First-principles data

HSE06 hybrid DFT predicts that GeO₂/Ge(110) interface with a nearby oxygen vacancy (a-GeO₂ side, 0.3 Å from interface 1, site with 2 Ge nearest neighbors) (remark: one site in one model; the carrier is trapped on other atoms nearby; this method missed its lab check) has a Fermi-contact term A_iso for Ge-73, atom of highest spin density, q = -1 of -300.1 MHz.